Simulation summary

formula, space group, system, functional, remark, substitutional energy [eV]
bismuth indium manganese oxide (BiInMn2O6), R3, "substitutional cobalt impurity at the manganese site (site 1 of 2), substituted fraction x = 1/8", TM, doubtful: it includes the strain energy of another functional's geometry, 1.6
gadolinium copper germanide (GdCuGe), P63/mmc, "substitutional tin impurity at the germanium site, substituted fraction x = 1/8", MACE-MPA-0 (machine-learned potential), -, 0.5
niobium silicide (Nb5Si3), P63/mcm, "substitutional tungsten impurity at the silicon site, substituted fraction x = 1/12", r²SCAN+SOC, doubtful: it includes the strain energy of another functional's geometry, 3.0
Ru6IrAg, P4/mmm, "Pd substituting for Ag, 1 in 4", MACE-MPA-0 (machine-learned potential), -, -1.3
potassium sodium carbide (KNaC2), Pnma, "substitutional cesium impurity at the potassium site, substituted fraction x = 1/8", r2SCAN meta-GGA, -, 0.3
enargite-type Cu3SbS4, -, "substitutional silicon impurity at the sulfur site (site 3 of 3), substituted fraction x = 1/16", HSE06 hybrid DFT, doubtful: it includes the strain energy of another functional's geometry, 2.8
chalcopyrite CdSnAs2, -, "substitutional copper impurity at the tin site, substituted fraction x = 1/8", r2SCAN meta-GGA, -, 1.9
A15 Cr3Ge, -, "substitutional gallium impurity at the chromium site, substituted fraction x = 1/24", DFT (PBEsol), -, 1.5
ZnInPS, R3m, "substitutional cadmium impurity at the zinc site, substituted fraction x = 1/7", MACE-MPA-0 (machine-learned potential), -, 0.1
TaRh7 intermetallic, Fm-3m, "substitutional iron impurity at the rhodium site (next to 12 Rh), substituted fraction x = 1/28", DFT (PBEsol), -, 0.0
Ti6CN5, P-3m1, "substitutional phosphorus impurity at the nitrogen site (site 3 of 3), substituted fraction x = 1/20", DFT (PBEsol), -, 4.0
mitrofanovite Pt3Te4, R-3m, "B substituting for Te (site 2 of 2), 1 in 16", r²SCAN+D3(BJ), -, 2.1
YIrZn intermetallic, Cmcm, "substitutional cobalt impurity at the iridium site, substituted fraction x = 1/12", r²SCAN+rVV10, -, 1.7
cobalt indium selenide (Co4InSe8), F-43m, "substitutional bismuth impurity at the indium site, substituted fraction x = 1/4", rMS-RPBEl, doubtful: it includes the strain energy of another functional's geometry, 1.1
triclinic IrTe2, P-1, "substitutional arsenic impurity at the tellurium site (site 3 of 5), substituted fraction x = 1/30", r²SCAN+SOC, doubtful: it includes the strain energy of another functional's geometry, 0.3
ZrTiSe4, P2/m, "Ge substituting for Se (next to 2 Ti and 1 Zr), 1 in 16", DFT-LDA, -, 2.7